Calculated properties

formula & symmetry & case & theory & remark & result \\
\hline
cuprite (Cu$_{2}$O) & - & hydrogen-nitrogen pair (H$_\text{i}$–N$_\text{O}$), charge 0, Cs symmetry, local vibrational mode: the 3rd highest of 5, a bend or wag of H across its bond to N & PBEsol at r²SCAN's lattice & the structure may be metastable in r2SCAN & harmonic wavenumber 776 cm-1 \\
the reaction AlH3(N(CH3)3)* → AlH3* + N(CH3)3* on Rh(111) precovered with 1.3 hfac per nm² & - & 1.57 nm² cell, hfac: hexafluoroacetylacetonate & harmonic transition-state theory on r²SCAN+rVV10//rev-vdW-DF2 & the same calculation in rev-vdW-DF2 missed its lab check on clean surfaces' barriers; only an estimate, as no saddle converged; the slab's lower magnetic state isn't used; may be too fast, as any rise to the separated fragments isn't counted & log10 of the reaction probability per collision from the gas (300 °C, if the layer doesn't block it) 0.0 \\
bare monoclinic WO$_{3}$(001) substrate & - & ordered monolayer of the thiol C6HF5S (R-SH → RS* + H*, R = pentafluorophenyl, H* on a surface anion), 1.84 molecules per nm², 1 per cell & optB88-vdW on rev-vdW-DF2 geometries & not checked against measurements; protons moved, so the layer isn't quite the equation's product & reaction energy per molecule (from the uncoated surface and the gas, negative if favourable) -1.14 eV \\
amorphous Si4O5N2 & - & reaction Si-N + HBr → Si-Br + H-N of one molecule with one Si-N bond, at one 1.73 Å bond picked as typical, with the attacked Si bonded to 2 O and 2 N, and the leaving N to 3 Si at angles of 123° and 125° to the bond & PBE0-D3(BJ) on r²SCAN+rVV10 geometries & not checked against measurements; a learned potential made the glass & energy of the molecule beside the bond before it reacts (relative to the free gas and the empty glass) 0.77 eV \\
bixbyite La$_{2}$O$_{3}$ & - & niobium atom occupying a lanthanum lattice site (Nb$_\text{La}$), on the 24d site with 6 O neighbours at a mean 2.45 Å & hybrid DFT (HSE06) & a charge may not be stable & zero phonon line (hole capture at charge +1) 3.95 eV; relaxation energy (hole capture at charge +1) 1.17 eV; mean phonon energy (hole capture at charge +1) 68 meV; lower bound on the Huang Rhys factor (hole capture at charge +1) 17.2; classical barrier to nonradiative capture (hole capture at charge +1) 1.67 eV; emission peak if radiative (hole capture at charge +1) 2.79 eV \\
gaseous AlH2(NHMe) & - & name: dihydrido(methylamido)aluminium & binary-encounter-Bethe (BEB) theory on G0W0 levels//ωB97X-D3(BJ) & not checked against measurements & electron-impact ionization rate coefficient (Maxwellian electrons, kT = 2 eV) 2.8e-16 m³/s; electron-impact ionization rate coefficient (Maxwellian electrons, kT = 3 eV) 2.2e-15 m³/s; electron-impact ionization rate coefficient (Maxwellian electrons, kT = 5 eV) 1.4e-14 m³/s; electron-impact ionization rate coefficient (Maxwellian electrons, kT = 10 eV) 7.2e-14 m³/s \\
rock-salt SrO with 8 Ba for Sr in 16 formula units & - & one quasi-random cell, stress-free & DFT (LDA) & not checked against measurements & energy relative to 0.5 rock-salt SrO + 0.5 rock-salt BaO 57.5 meV per formula unit \\
the reaction AlH(acac)* → AlH* + acac* on Al/Cu-terminated θ-CuAl2(101) & - & acac: acetylacetonate & rev-vdW-DF2 & - & Al-O distance in the transition state (breaking bond) 2.75 Å; magnitude of the transition state's imaginary frequency (rigid slab) 46 cm-1; net Bader charge on the adsorbate in the transition state -0.61 e; zero-point correction to the forward barrier -0.05 eV \\
reaction Ni(EtCp)2(g) + Si2H6(g) → NiSi2(s) + 2 cyclo[C(CHCH3)CHCHCHCH](g) + 4 H2(g) & - & - & optB88-vdW//rev-vdW-DF2 & this method missed its lab check, putting depositions too far uphill & electronic reaction energy 0.13 eV; reaction free energy with each gas at 1 bar (200 °C) -2.56 eV; reaction free energy with each gas at 1 bar (300 °C) -3.03 eV; reaction free energy with each gas at 1 bar (400 °C) -3.52 eV \\
Rh in place of one Nb atom 3.3 Å below the Si-terminated NbSi2(10-12) surface & - & - & RPBE on rescaled rev-vdW-DF2 geometries & the same calculation in rev-vdW-DF2 missed its lab check on pure metals & substitution energy (Rh taken from solid Rh, Nb returned to solid Nb) 0.47 eV; segregation energy (from the like site 4.1 Å deep, negative if this site is favored) -0.34 eV \\
amorphous In-Ga-Zn oxide (In:Ga:Zn = 4:2:3) & - & Zn atom (neighbours O at 1.91, 1.97, 1.99 and 2.00 Å; nearest metal Ga at 2.97 Å; 3.87 Å from the defect) at an O vacancy holding one H (charge 0; as H on metal; the missing O was bonded to 1 In, 1 Ga and 1 Zn; nearest metals Ga at 2.1 Å, Zn at 2.2 Å, In at 2.5 Å, Zn at 3.0 Å and Zn at 3.5 Å) & LAK on r²SCAN geometries & not checked against measurements; a learned potential made the glass; it may ionize in a larger cell; the isotropic part lacks core polarization; this form is never the stable one in HSE06 & isotropic ⁶⁷Zn hyperfine coupling 15.1 MHz; principal ⁶⁷Zn hyperfine value (smallest in size) 13.9 MHz; principal ⁶⁷Zn hyperfine value (middle in size) 14.3 MHz; principal ⁶⁷Zn hyperfine value (largest in size) 17.1 MHz \\
amorphous In-Ga mixed oxide with a molar In-to-Ga ratio of 1:5 & - & Ga atom (bonded to 4 O at 1.82 to 1.89 Å) (the 4th highest in coupling of 5 such), defect-free, quenched sample 6 & LAK on r²SCAN geometries & such values missed their lab check; a learned potential made the glass & quadrupole coupling C_Q of ⁷¹Ga -15.2 MHz \\
gas-phase reaction YCl$_{3}$(C4H8O) → YCl$_{3}$ + C4H8O & - & thf: tetrahydrofuran & PBE0-D3(BJ)//ωB97X-D3(BJ) & not checked against measurements & bond dissociation energy at 0 K 1.55 eV \\
substitutionally N-doped HfS$_{2}$ (P-3m1, 5.56% of S sites, 1.7×10²¹ cm⁻³) & - & bulk layered crystal, periodic array of neutral dopants, at the undoped r2SCAN+rVV10 lattice, no spin-orbit coupling & r²SCAN on r²SCAN+rVV10 geometries & not checked against measurements & band velocity relative to the undoped band's (corrected for the array's band folding, at the Fermi surface) 0.86; spectral weight kept by the unfolded band (at the Fermi surface) 91 %; share of the band on N (at the Fermi surface) 1.9 %; share of the band on the replaced atom before doping (at the Fermi surface) 5.1 % \\
MgO & - & hydrogen-boron pair (H$_\text{i}$–B$_\text{Mg}$), charge +1, spin 1/2, about Cs symmetry & hybrid DFT (HSE06) & this charge is never the stable one & net spin on all the B atoms 0.33 electrons; net spin on all the H atoms 0.27 electrons; net spin on all the Mg atoms 0.03 electrons; net spin on all the O atoms 0.37 electrons \\
Mo(110)-(2×1) with 0.5 ML of O in threefold hollow sites & - & N atom (bonded to 2 C and Hf) of intact adsorbed HfCp(NMe2)3, coverage 0.89 per nm² & r²SCAN ΔSCF on r²SCAN+rVV10 geometries & not checked against measurements; at best metastable, as a reacted form is lower; the hole is probably overscreened in this small cell & core-level N 1s binding-energy shift (relative to N bonded to 2 C and Hf in gaseous HfCp(NMe2)3, a mean over 3 such atoms, after adding the adsorbate-free surface's work function) 0.03 eV; final-state (screening) part of the N 1s shift (relative to N bonded to 2 C and Hf in gaseous HfCp(NMe2)3, a mean over 3 such atoms, after adding the adsorbate-free surface's work function) -1.47 eV \\
antipolar o-Hf$_{0.5}$Zr$_{0.5}$O$_{2}$ (Pbca) with 9.38% of cation sites occupied by Ga and 9.38% by P & - & stress-free, one quasi-random Hf13Zr13Ga3P3O64 cell & DFT (LDA) & not checked against measurements & energy relative to the monoclinic phase 145.8 meV per formula unit \\
diamond (C) & - & tin–vacancy pair (v$_\text{C}$–Sn$_\text{C}$), net spin 2 μB at charge 0 and 1 μB at charge -1 & DFT (r2SCAN) & this method missed its lab check & transition level above valence band (0/-1) 1.86 eV; transition level below conduction band (0/-1) 2.50 eV \\
SiO$_{2}$/Si$_{3}$N$_{4}$ & - & N atom (bonded to 3 Si at 1.72 to 1.91 Å; 1.9 Å from the defect's centre; 5.0 Å into the amorphous Si3N4 from the other interface) at a Si dangling bond (backed by three N) (charge -1; 6.9 Å into the amorphous Si3N4 from the interface) in a stack & hybrid DFT (HSE06) & one small model of the interface & intrinsic-atomic-orbital (IAO) charge of N (ground state) -1.10 e \\
(Na, Y)-codoped ZnO in the rocksalt structure (16.7% and 16.7% of cation sites, respectively) & - & stress-free, one quasi-random Zn32Na8Y8O48 cell & DFT-PBEsol & the same calculation in r2SCAN+rVV10 missed its lab check & energy relative to the wurtzite phase 17.0 meV per formula unit \\
Al$_{3}$V & I4/mmm & antisite disorder, D022 structure, long-range order parameter 0.75, where 1 is ordered and 0 random, begun with parallel moments & DFT-PBEsol & - & typical distance from V to the nearest V 2.81 Å; typical distance from V to the nearest Al 2.64 Å; typical distance from Al to the nearest Al 2.66 Å \\
monolayer HfSSe on monolayer HfSe$_{2}$, Se-Hf-S from the bottom, in AbC CbA stacking & - & sites lettered from the bottom, anions in capitals, strained to a common lattice & rev-vdW-DF2 & not checked against measurements & electrostatic potential step (vacuum above minus below) 50.4 mV \\
gas-phase proton-transfer ligand exchange between SiH$_{2}$(CH$_{3}$)(N(CH$_{3}$)$_{2}$) and H$_{2}$ forming SiH$_{3}$N(CH$_{3}$)$_{2}$ + CH$_{4}$ & - & - & ωB97X-D3(BJ) & - & reaction entropy at 298 K and 1 bar 22.5 J/(mol K); zero-point contribution to the reaction enthalpy 15.1 kJ/mol \\
amorphous In-Ga-Zn oxide (In:Ga:Zn = 1:4:1) & - & O atom (bonded to 2 In and 1 Ga; 3.50 Å from the defect) at an O vacancy (charge +2; the missing O was bonded to 2 Ga and 1 Zn; nearest metals Zn at 2.0 Å, Ga at 2.3 Å, Ga at 2.6 Å, In at 3.0 Å and Ga at 3.7 Å) & DFT (r2SCAN) & not checked against measurements; a learned potential made the glass; includes a lasting rearrangement of the glass; without the cell's charged background, about 0.2 eV higher per unit of positive charge; with the core hole its sign may differ & initial-state O 1s binding-energy shift (relative to its element's mean in the defect-free film) 0.12 eV; initial-state O 1s binding-energy shift (relative to the same atom without the defect) -0.14 eV \\
Al$_{3}$Sc & Pm$\bar{3}$m & cadmium atom occupying a scandium lattice site (Cd$_\text{Sc}$), rich limits set by the pure elements or spontaneous vacancies, ignoring other compounds & RPBE on r²SCAN geometries & not checked against measurements & solution energy (Al-rich, Cd from bulk Cd) 1.39 eV; solution energy (Sc-rich, Cd from bulk Cd) 3.14 eV \\
two-layer CdBr$_{2}$ with antiparallel alignment and atomic planes ordered AbC AcB from bottom to top & - & sites lettered from the bottom, anions in capitals & rev-vdW-DF2 with spin-orbit coupling & not checked against measurements & calculated band gap 2.75 eV \\
clean Si(100)-p(2×2) with buckled dimers & - & C atom (bonded to H and 2 C; one of 2 alike) of intact adsorbed benzotriazole, coverage 0.85 per nm² & r²SCAN ΔSCF on r²SCAN+rVV10 geometries & not checked against measurements; less sure, as electrons probably drifted into a level that the hole pulls down & core-level C 1s binding-energy shift (relative to C bonded to H and 2 C in gaseous benzotriazole, a mean over 2 such atoms) -0.53 eV; final-state (screening) part of the C 1s shift (relative to C bonded to H and 2 C in gaseous benzotriazole, a mean over 2 such atoms) -1.82 eV \\
beta-Ga2O3 & C2/m & Li on Ga's site next to Zr on Ga's site, charge +1, spin 1, on the Ga site with 4 O at a mean 1.84 Å and the Ga site with 6 O at a mean 2.00 Å, about C1 symmetry, nucleus: Zr with 6 O at 2.03 to 2.17 Å, part of the defect, 4.85 Å from the atom with the most spin & PBEsol on HSE06 geometries & the sign means little, as η is near 1 & quadrupole coupling eQVzz/h of ⁹¹Zr -35.4 MHz \\
dissociation of adsorbed SiH$_{3}$Cl into adsorbed SiH$_{3}$ and Cl on the Co-covered, Si-terminated CoSi$_{2}$(111) surface (5.4 Co nm⁻²) & - & 1.12 nm² cell & optB88-vdW//rev-vdW-DF2 & not checked against measurements; an adsorbed state may be short-lived; it may split as it lands & reaction energy (each species adsorbed separately) -0.36 eV \\
the third transition state in the aqueous cleavage of the Zr-O bond of Zr(OH)F2-OZr(OH)3 (a cluster model of ZrO2) by HF2⁻ & - & 3 further explicit waters, etchant at 1 mol/L, a path on which the metal first binds the new group; at this point: Zr-O breaks & ωB97M-V/SMD//B3LYP-D4 & - & Zr-O Wiberg bond order (bond to the leaving group) 0.10; intrinsic atomic orbital charge on the central Zr 1.86 e; intrinsic atomic orbital charge on the leaving O -0.86 e \\
4H polytype SiC(11$\bar{2}$0), adsorbed F coverage 3.7 nm⁻² on the initially clean surface & - & 1.07 nm² cell & r²SCAN+rVV10 & from a provisional projection & mean ICOHP of the intact back bonds to C before the modification (surface Si bonded to 1 F of the added atoms) -8.46 eV; mean ICOHP of the intact back bonds to C after the modification (surface Si bonded to 1 F of the added atoms) -7.66 eV \\
sapphire (Al$_{2}$O$_{3}$) & - & gallium-fluorine pair (Ga$_\text{Al}$–F$_\text{O}$), charge 0, spin 1/2, about C1 symmetry, nucleus: F with 3 Al at 1.80 to 2.10 Å, part of the defect, 2.29 Å from the atom with the most spin & hybrid DFT (HSE06) & this charge is never the stable one & net spin on the atom (in its Voronoi cell) 0.114 electrons; net s spin on the atom (in its PAW sphere) 0.013 electrons; net p spin on the atom (in its PAW sphere) 0.040 electrons \\